Computed values

otherwise H-terminated Si(001)-2×1, band of the Si-C stretch of CH3 bonded to Si (one mode per cell) at the reacting site after the step SiH3CH3(g) → SiH3* + CH3* (at the two atoms of one dimer (bare Si and bare Si)), supercell cross-section 2.4 nm²
functional: rev-vdW-DF2
remark: the product may have lower forms
mean length of the stretching bonds: 1.909 Å

wurtzite ZnO in P63mc, Pd on Zn's site, charge -1, spin 1/2, about Cs symmetry, nucleus: Zn with 4 O at 1.95 to 1.98 Å, 2.96 Å from the atom with the most spin, mean of 2 alike
functional: PBEsol on HSE06 geometries
quadrupole coupling eQVzz/h of ⁶⁷Zn: -5.95 MHz
net spin on the atom (in its Voronoi cell): 0.014 electrons

hexagonal La2O3 in P-3m1, Si on La's site next to Sr on La's site, charge +1, spin 1/2, about C1 symmetry, nucleus: O with 4 La at 2.37 to 2.45 Å, 2.88 Å from the atom with the most spin
functional: HSE06 hybrid DFT
remark: a lower, rearranged state exists
net p spin on the atom (in its PAW sphere): 0.030 electrons

orthorhombic TiSi₂ in Cmcm, no. 63, isolated [100] nanowire with a diameter of 1.47 nm, made, longitudinal transport at 300 K, one 42-atom Ti₁₄Si₂₈ unit per period, from projections onto atom-centered spheres
functional: r2SCAN meta-GGA
remark: magnetic here, unlike the bulk, perhaps spuriously; functionals differ widely on its moments; its moments gain little, and may vanish with more k-points
share of the ballistic conductance (on the undercoordinated atoms): 66.0 %

excess chlorine atom in a-Ti₃₅Al₁₅N₅₀, one amorphous cell, bottleneck saddle of the minimum-barrier percolation path, Al 2.14 Å, Ti 2.32 Å, Ti 2.36 Å, Ti 2.63 Å nearby, zero-point energy excluded
functional: PBEsol on rescaled r²SCAN geometries
remark: not checked against measurements; the glass itself settled at a saddle, which makes this unsure; a cell of the glass isn't fully settled; the settled glass's own saddles weren't calculated, which makes the barrier unsure; one hop may have a higher saddle; an unconverged hop may be higher; for H in metallic glasses such barriers are mostly above the measured ones; a learned potential made the glass
activation energy of permeation (per atom, from Cl2 gas): 1.77 eV

clean Ta(110), N atom (in H3N2; bonded to H and N, and to 2 Ta of the surface) of the adsorbed product of the step N2H4 → NHNH2* + H* (N2H4 dissociates at a bond to H), at a coverage of 0.81/nm²
functional: RPBE ΔSCF on r²SCAN+rVV10 geometries
remark: the product may have lower forms
core-level N 1s binding energy (from the Fermi level, calibrated to one measured line): 399.23 eV

β-Ga₂O₃, nearest-neighbor Be_Ga–V_O pair, charge -1, at a 6-fold site of Ga and a 3-fold site of O, C1 but nearly Cs symmetry, local vibrational mode: the highest of 2
functional: RPBE at r²SCAN's lattice
remark: its lab check passed, but had no case like this
harmonic wavenumber: 895 cm-1

formation of SiH₂(CH₃)(N(CH₃)₂) and GaH(CH₃)₂ from SiH₃N(CH₃)₂ and Ga(CH₃)₃ by gas-phase ligand exchange
functional: PW6B95-D3(BJ)//ωB97X-D3(BJ)
remark: not checked against measurements
activation enthalpy at 298 K (from separated reactants, singlet path): 68.5 kJ/mol

bare a-Al₂O₃, etch step *AlCl + HCl(g) → *AlCl-Cl + H (on 1 Cl) (HCl splitting its H-Cl bond; once the site has reacted with 1 HCl), initial Al coordination: O at 1.71, O at 1.79, O at 1.82, Cl at 2.11 Å, lateral cell area 1.11 nm²
functional: r²SCAN+rVV10
remark: one patch of a glass that a learned potential made; so low a frequency is only rough
lower bound on the transition state's imaginary frequency: 115 cm-1

attack of HF(aq) that breaks the Si–N bond of SiF₃-NHSiH₃ (a cluster representing silicon nitride), no extra explicit H2O, [etchant] = 1 M, associative mechanism
functional: r²SCAN-D4/SMD//B3LYP-D4
remark: this method missed its lab check; the change with temperature is unreliable; ωB97M-V's Si-N barriers are far below those from measured etch rates
log10 of the Eyring rate per bond in s⁻¹ (80 °C, 1 mol/L of etchant): 1.4

splitting of Al(CH₃)Cl* into AlCl* + CH₃* on the mixed aluminum/ruthenium-terminated RuAl(110) surface
functional: RPBE//rev-vdW-DF2
activation barrier from the adsorbed reactant: 0.21 eV

tetragonal Ta₂Si in I4/mcm, no. 140, freestanding 1.17 nm thick membrane with (101) surface orientation, made, 18 atomic layers thick, Ta surface and Si subsurface layers on each side, 0.34 Å apart before relaxation
functional: PBEsol + non-self-consistent spin-orbit coupling on rescaled r²SCAN geometries
density of states at the Fermi level: 0.672 states/(eV atom)